DFT results

With rev-vdW-DF2//r2SCAN+rVV10, we obtain for the etch step *RuF4 + *F → RuF5(g) (the Ru is an adatom, and takes F from the terrace) on Ru(10-10) with 1.1×10¹⁴ F/cm² on its terrace (surface unit cell of 0.92 nm²) (remark: not checked against measurements; its electronic state is in doubt; other bonds change too; r2SCAN+rVV10's magnetism here may be an artefact; the open-shell product is less sure) an overall energy barrier, desorption included (largest energy rise from any state to any later state) of 6.15 eV. With rev-vdW-DF2//r2SCAN+rVV10, we obtain for the ligand transfer F* + AlCl(CH3)2 → Cl* + AlF(CH3)2, which hands Cl to a top Zr atom (originally bonded to 5 F and 3 O; already with 1 Cl in place of as many F) on F-covered monoclinic ZrO2(-111), 18.0 F atoms/nm² (surface unit cell of 1.33 nm²) (remark: r2SCAN+rVV10 missed its lab check on barriers; a lower path may exist; a more strongly bound state lies off this path; the ligand ends on another atom; the starting surface has a lower form; the surface is metastable, as it has a lower form) an overall energy barrier, desorption included (largest energy rise from any state to any later state) of 1.27 eV. Calculations on the etch step (*O)3SiF + HCl(g) + H2O(g) → (*O)2SiClF + *OH + H2O(g) (HCl breaking the Si-O back bond, with H2O as the proton's relay) on α-cristobalite SiO2(101) surface with 4.9 single silanols/nm² (1.63 nm² supercell) with HSE06-D3(BJ)//r2SCAN+rVV10 with a ωB97M-V cluster correction (remark: r2SCAN+rVV10 missed its lab check on barriers; a better way to the gas may need less; a higher saddle may lie on the way; a proton is already shared or passed in the adsorbed state) yield an overall activation energy (maximum energy rise from any state to any later state, desorption included) of 2.12 eV. Calculations on S penetration into Ta(110) (sulfur at 1.6 atoms per nm², moving from its lowest energy minimum at depths up to 2.15 Å to its lowest at depths of 2.15 to 4.3 Å) with BEEF-vdW on rescaled rev-vdW-DF2 geometries (remark: not checked against measurements; a host atom moved far off its site; the saddle leads to a state with a displaced host atom) yield a zero-point-exclusive overall barrier height of 1.89 eV. Calculations on the ligand transfer F* + SnCl2 → Cl* + SnFCl, which hands Cl to a top Zn atom (originally bonded to 4 F and 1 O) on fluorinated hexagonal wurtzite (P6_3mc) ZnO(10-10) with 11.9 F/nm² (surface unit cell of 1.34 nm²) with ωB97M-V//r2SCAN+rVV10 (remark: r2SCAN+rVV10 missed its lab check on barriers; a higher saddle may lie on the way; a lower path may exist; a more strongly bound state lies off this path; no saddle was found; the surface is metastable, as it has a lower form) yield an overall energy barrier, desorption included (largest energy rise from any state to any later state) of 1.54 eV. With BEEF-vdW on rescaled rev-vdW-DF2 geometries, we obtain for Cl penetration into Rh(110) (chlorine at 1.6 atoms/nm², surface-to-subsurface, from the lowest-energy surface site to the lowest-energy site 2.15–4.3 Å deep) (remark: not checked against measurements; a lower route may have been missed) a zero-point-exclusive overall barrier height of 7.55 eV. Calculations on the ligand transfer F* + SiCl4 → Cl* + SiFCl3, which hands Cl to a top Al atom (originally bonded to 5 F; already with 1 Cl in place of as many F) on α-AlF3(01-12), five-coordinated site (surface unit cell of 1.92 nm²) with HSE06-D3(BJ)//r2SCAN+rVV10 (remark: r2SCAN+rVV10 missed its lab check on barriers; a more strongly bound state lies off this path; other bonds change too; the barrier may be largely the molecule's release from another site; the ligand ends on another atom) yield an overall energy barrier, desorption included (largest energy rise from any state to any later state) of 0.67 eV. Calculations on the reaction O-H* + W(NtBu)2(NMe2)2 → O-W(NtBu)2(NMe2)* + HNMe2 (first ligand exchange) on hydroxylated m-HfO2(-111) (2.3 terminal OH nm⁻², 2.3 bridging OH nm⁻²) (surface cell area 1.31 nm²) with RPBE//r2SCAN+rVV10 (remark: r2SCAN+rVV10 missed its lab check on barriers; a lower path may exist; the path ends above the lowest product, and the step's own rise may be far lower) yield an overall activation energy, largest rise from any state to a later one, with desorption included of 2.17 eV. With BEEF-vdW on rescaled rev-vdW-DF2 geometries, we obtain for outward B diffusion at the (100) facet of ferromagnetic Ni (1.8 B/nm², subsurface (≤ 2.15 Å deep) → surface, most stable site of each) (remark: not checked against measurements; a host atom moved far off its site) a zero-point-exclusive overall barrier height of 0.57 eV. Calculations on migration of the H atom from a deeper site toward the Si-terminated (110) surface of Mo3Si (weakest-bound of 7 H adatoms per supercell (10.3 atoms/nm²), from its preferred site 2.15 to 4.3 Å below the surface to its preferred subsurface site in the top 2.15 Å, others still adsorbed) with rev-vdW-DF2 (remark: not checked against measurements) yield a zero-point-exclusive overall barrier height of 0.33 eV, a ZPE correction to E_a of -0.06 eV and a kinetic prefactor (300 °C) of 1.1e+13 s⁻¹.